First-principles data

Within harmonic transition-state theory on r2SCAN+rVV10//rev-vdW-DF2, the reaction Cu(acac)2* → Cu(CH3C(O)CHC(CH2)O)(acac)* + H* on Al-terminated θ-CuAl2(001) precovered with 15.9 Al per nm² (1.83 nm² cell, acac: acetylacetonate) (remark: the same calculation in rev-vdW-DF2 missed its lab check on clean surfaces' barriers; a bond is so stretched that an adsorbate may be little more than its pieces; an adsorbed state may be short-lived; it may split as it lands; may be too fast, as any rise to the separated fragments isn't counted) is found to have a log10 of the forward rate coefficient in s⁻¹ at 200 °C of 0.2, a log10 of the forward rate coefficient in s⁻¹ at 300 °C of 2.3 and a log10 of the forward rate coefficient in s⁻¹ at 400 °C of 3.8. The band of the symmetric Si-H stretch of SiH3 bonded to Ge (2 modes per cell) at the reacting site after the step Si2H6(g) → SiH3* + SiH3* (at two bonded surface atoms (bare Ge and bare Ge)) on otherwise H-passivated (110) surface of Si (slab model with a cell area of 1.3 nm²) was studied in DFT-PBEsol (remark: the product may have lower forms), where its average length of the stretching bonds equals 1.501 angstrom. rhenium monosilicide [P2$_1$3, #198] (after r2SCAN structural relaxation) was studied in r2SCAN + spin-orbit coupling, where its areal ballistic conductance for transport normal to the (001) plane equals 0.549 ×10¹⁵ S/m², its areal ballistic conductance for transport normal to the (110) plane equals 0.537 ×10¹⁵ S/m² and its areal ballistic conductance for transport normal to the (111) plane equals 0.539 ×10¹⁵ S/m². The cubic stacking inclusion, four layers thick, on (0001) in beryllium oxide [P6$_3$mc, #186] (both boundaries taken together, periodic images 52 Å apart) was studied in DFT-r2SCAN (remark: not checked against measurements), where its theoretical BGN equals 0.550 eV, its VBM shift relative to the perfect crystal equals 0.105 eV and its conduction band minimum relative to that of the pristine bulk equals -0.445 eV. H2 adsorbed on a full inhibitor layer of aniline (bound by aniline → C6H6N* + ½ H2; 2.0 per nm²) on bare W(110) slab (10 Pa gas pressure, 1.48 nm² cell) was studied in transition-state theory on r2SCAN+rVV10 (remark: this method missed its lab check on layers' densities and losses; includes a rearrangement of the surface; the adsorbed molecule has a nearly broken bond), where its log10(equilibrium coverage) of the molecularly adsorbed species at 250 °C, as a fraction of sites and with reactions neglected equals -6.6. Within ωB97X-D3(BJ), gaseous Co(OAc) (name: (acetato)cobalt) is found to have a zero-point vibrational energy (ZPVE) of 1.394 eV, an ω$_{min}$ (harmonic) of 42 cm^-1 and a max. harmonic vib. freq. of 3190 cm^-1. An O atom (bonded to 2 Ga and 2 Zn at 1.94 to 2.08 Å) in a-InGaZnO$_4$ (cooling rate 270 K/ps) (quenched sample no. 7, free of defects) was studied in DFT-r2SCAN (remark: such values missed their lab check; a learned potential made the glass), where its C_Q (e²qQ/h) of ¹⁷O equals 2.78 MHz and its η$_Q$ equals 0.44. Within PBEsol ΔSCF on r2SCAN+rVV10 geometries, a Cl atom (bonded to Mo; Cl-Mo 2.26 Å) of intact adsorbed MoCl5 on Mo(110)-(2×1)-O (θ = 1/2, 3-fold hollow sites) (areal coverage of 0.89 per square nanometer) (remark: its lab check passed, but had no case like this; partly dissociated, with a bond stretched by over 18%; at best metastable, as a reacted form is lower; a charge-transfer final state, so the main line may lie higher) is found to have a Cl 2p3/2 binding energy (referenced to the Fermi level, calibrated to one measured line) of 198.01 eV. Within DFT-HSE06, C on O's site in α-Al2O3 [R-3c] (charge -1, 1 unpaired electron) is found to have a d(C–Al) for the 2 closest Al atoms of 1.88 angstrom, a stretching force constant between carbon and each of its 2 nearest aluminum atoms of 14.7 eV/Å², a carbon–aluminum separation for the 3rd to 4th closest neighbouring aluminum atoms of 1.96 angstrom and a spring constant for stretching between carbon and the 3rd to 4th closest aluminum atoms of 8.3 eV/Å². Within rev-vdW-DF2, an ordered monolayer of the phosphonic acid C18H39O3P (R-PO(OH)2 → RPO3H* + ½ H2, R = octadecyl) on unmodified gold (111) (3.43 molecules per square nanometre, with 1 in the computational cell) (remark: this kind of calculation missed its lab check; such changes were mostly too negative; without the herringbone reconstruction) is found to have a Φ$_{coated}$ − Φ$_{uncoated}$ of -0.82 eV. the Rh(001)/w-AlN(0001)/Rh(001) capacitor in short circuit (8-cation-plane slab, fcc Rh epitaxially strained to the slab, atomically abrupt contacts, no domain walls) was studied in RPBE on r2SCAN+rVV10 geometries (remark: not checked against measurements), where its through-thickness electric field in the film (positive along P, negative against it) equals -0.4 MV/cm. LuOs$_2$Si$_2$ [I4/mmm, #139] (after r2SCAN structural relaxation) was studied in DFT-r2SCAN, where its areal ballistic conductance for transport normal to the (001) plane equals 0.688 ×10¹⁵ S/m², its areal ballistic conductance for transport normal to the (100) plane equals 0.596 ×10¹⁵ S/m², its areal ballistic conductance for transport normal to the (110) plane equals 0.565 ×10¹⁵ S/m², its areal ballistic conductance for transport normal to the (101) plane equals 0.621 ×10¹⁵ S/m² and its areal ballistic conductance for transport normal to the (111) plane equals 0.574 ×10¹⁵ S/m². The W$_{\mathrm{Zr}}$ defect in monoclinic zirconia [P2$_1$/c, #14] (overall spin moment 0 μB when the defect charge is +2, 1 μB when it is +1) was studied in DD-r2SCAN (remark: the host also self-traps holes; such values missed their lab check), where its vertical luminescence energy for valence-band hole capture, initial defect charge +1 equals 2.31 eV and its Franck-Condon photoionization energy for hole release from charge +2 equals 4.19 eV. Within DFT-r2SCAN, a-In-Ga-Zn-O (In:Ga:Zn = 2:1:2) containing an O_i defect (at a site where it rests at charge 0 as a peroxide ion, with O bonded to Ga at 2.12 Å, In at 2.23 Å, and O bonded to Ga at 1.94 Å, Zn at 1.97 Å) (remark: a learned potential made the glass; not checked against measurements, and a related check on crystals missed; a single hole may be bound too weakly; one site in one model) is found to have a (0/−) thermodynamic transition level below the conduction band edge of 0.41 eV, a (−/2−) thermodynamic transition level below the conduction band edge of 0.71 eV, a (0/−) thermodynamic transition level above the valence band edge of 0.84 eV and a (−/2−) thermodynamic transition level above the valence band edge of 0.54 eV. Within r2SCAN+rVV10, Ti-substituted Pca2₁ HfO$_2$, 12.5% of cation sites (zero stress, one Hf$_{28}$Ti$_4$O$_{64}$ special quasirandom structure (SQS)) is found to have an average AIM (Bader) charge of Ti of 2.36 e, an average AIM (Bader) charge of Hf of 2.73 e and an average AIM (Bader) charge of O of -1.34 e. Within PBE0-D3(BJ)//ωB97X-D3(BJ), the gas-phase DEA reaction FeOF$_2$ + e⁻ → FeF$_2$ + O⁻ (remark: not checked against measurements; the double hybrid and the other functionals disagree) is found to have a thermochemical threshold at 0 K of 0.73 eV. Within RPBE, Ti vacancy in Al2Ti [Cmmm] (with the a axis shorter than b) (remark: the same calculation in r2SCAN missed its lab check on diffusion in compounds; uses lower magnetic states in which it wasn't relaxed) is found to have an a-axis diffusion barrier of 2.20 eV, an activation energy for diffusion along a (formation + migration), stoichiometric crystal at 300 °C of 3.45 eV, an E$_m$ along b of 2.20 eV and a total diffusion barrier along the b axis including defect formation, at stoichiometry and 300 °C of 3.46 eV. The Al$_{\mathrm{i}}$ defect in Al$_8$Mo$_3$ [C2/m, #12] (unit cell angle β = 101°) was studied in DFT-r2SCAN (remark: a host atom left its site as it relaxed; another form has nearly the same energy), where its point-defect relaxation volume from a 220-site supercell calculation equals 23.3 Å3 and its separation between the defect atom and its nearest Al neighbour equals 2.30 angstrom. Within ωB97M-V//PBE0-D3(BJ) in PySCF, the gas-phase reaction [GeI2]2 → 2 GeI2 (remark: not checked against measurements) is found to have an enthalpy of dissociation at 298 K of 85.6 kJ mol⁻¹. gaseous Sb(tBu)3 was studied in PBE0-D3(BJ), where its Sb-C internuclear separation (center-ligand) equals 2.224 angstrom, its intrinsic atomic orbital charge on the central Sb equals 0.57 e and its q(Sb) of the central atom from Bader analysis equals 0.94 e. Within DFT-r2SCAN, Mn on Ga's site in wurtzite GaN [P63mc] is found to have a nearest-neighbour distance d$_{NN}$ of Mn (neighbour: N), charge -1 of 2.05 angstrom and a Mn displacement from the ideal lattice site, charge state -1 of 0.02 angstrom. disilazane adsorbed on α-cristobalite SiO2(101) with 4.9 single silanols per nm² (non-dissociative adsorption, θ = 0.61 nm⁻²) was studied in r2SCAN+rVV10, where its shortest hydrogen bond donated by surface O-H groups, H···N distance equals 1.77 angstrom and its largest Si-N bond length change upon adsorption equals 0.026 angstrom. vacant O site in amorphous In–Ga–Zn oxide (In:Ga:Zn = 1:3:2) (structure 6, 168 atoms per cell) was studied in HISS (remark: a learned potential made the glass; not checked against measurements), where its activation energy for long-range migration out of the deepest trap site, charge +2 equals 1.86 eV. Within r2SCAN+rVV10, the reaction 1/2 Br2(g) → Br(surface) on initially bare Ir(111), after adsorbing 3.9 Br per nm² (0.76 nm² cell) (remark: this method missed its lab check) is found to have an average reaction energy from zero to this coverage of -2.02 eV and an average reaction energy from 1.3 per nm² to this coverage of -1.98 eV. polar o-ZrO$_2$ co-doped on the cation sublattice with Sc (6.25%) and Mo (3.12%) (cell and ions relaxed to zero stress, single Zr$_{29}$Sc$_2$MoO$_{64}$ SQS cell, single-domain state, 1 along the long axis, 3 along P measured from the fluorite phase) was studied in DFT-PBEsol (remark: not checked against measurements), where its piezoelectric strain constant d$_{33}$ equals -2.8 pm/V, its piezoelectric strain constant d$_{31}$ equals -4.4 pm/V, its piezoelectric strain constant d$_{32}$ equals -3.2 pm/V, its piezoelectric strain constant d$_{15}$ equals -4.2 pm/V, its piezoelectric strain constant d$_{24}$ equals 9.9 pm/V and its effective piezoelectric coefficient d33,f of a clamped film along c equals -5.04 pm/V. Within r2SCAN-D4//ωB97X-D3(BJ), the dipolar dissociation (DD) channel e⁻ + WCl$_2$Br$_3$ → Cl⁻ + [WClBr$_3$]⁺ + e⁻ (gas phase) (remark: not checked against measurements) is found to have a thermochemical threshold at 0 K of 6.99 eV. Within r2SCAN+rVV10, Ga on Sb's site in rhombohedral Sb2Te3 [R-3m] is found to have a gallium Bader net charge at a total defect charge of 0 of 0.63 e, a gallium Bader net charge at a total defect charge of -1 of 0.52 e and a gallium Bader net charge at a total defect charge of -2 of 0.41 e. Within CCSD(T)//ωB97X-D3(BJ), the dissociation of gaseous Sc(SH)$_2$ into Sc(SH) and SH (remark: not checked against measurements; a ground state's spin is unsure) is found to have a bond dissociation energy at 0 K of 3.84 eV. Within r2SCAN-D4/SMD//B3LYP-D4, Si(OH)$_3$-OSi(OH)$_3$ + NH$_4$⁺/F⁻ (aqueous Si–O cleavage, SiO$_2$ cluster model) (explicit solvation by 3 extra waters, 1 molar etchant in preassociated form, associative channel) (remark: this method missed its lab check; the change with temperature is unreliable) is found to have a log10 of the reaction rate per bond in 1/s from the Eyring equation at 80 °C with the preassociated etchant complex at 1 M of 4.9. A vacancy of Ga next to interstitial H in β-Ga2O3 [C2/m] (in its lowest form at each charge) was studied in DFT-HSE06 (remark: the supercell may bias an open shell's anisotropy; not checked against measurements), where its ∂E^f/∂ε$_{biax}$, (001) plane, tensile ε > 0, q = -1, E$_F$ = VBM equals 153 meV/% and its strain sensitivity of the charged-state formation energy at the VBM, q = -1, uniaxial tensile stress along [100], signed per unit tensile strain equals 2 meV/%. Dissolved Ni in Ta4N3 [I4/mmm] (an ordered alloy, rich limits set by the pure elements or spontaneous vacancies, ignoring other compounds) was studied in DFT-r2SCAN (remark: this method missed its lab check), where its Q (V_Ta mechanism, equilibrium, Ta-rich, from the most stable site) equals 4.29 eV and its equilibrium activation energy for diffusion by the Ta vacancy mechanism, relative to its most stable site (N-rich limit) equals 4.01 eV. Within r2SCAN + spin-orbit coupling + Boltzmann transport with a constant mean free path, Na$_3$AgIn$_2$ [Fd$\bar{3}$m, #227] (after r2SCAN structural relaxation) (remark: not checked against measurements) is found to have a [ρ(B) − ρ(0)]/ρ(0) (orbital, B ⊥ J, mean of three axes, Bλ = 100 T nm) of 4.4 %, a [ρ(B) − ρ(0)]/ρ(0) (orbital, B ⊥ J, mean of three axes, Bλ = 1000 T nm) of 61 %, a longitudinal orbital MR ratio [ρ(B) − ρ(0)]/ρ(0) at Bℓ = 100 T nm, three-axis mean of 2.5 % and a longitudinal orbital MR ratio [ρ(B) − ρ(0)]/ρ(0) at Bℓ = 1000 T nm, three-axis mean of 29 %.